When B₄PAs₂Sb (R3m, #160) (+1% biaxial strain in the (11-20) plane) is calculated with SevenNet-l3i5 (machine-learned potential), the energy relative to the unstrained cell is 2.143 meV/atom and the mean in-plane stress, positive in tension is 2.361 GPa.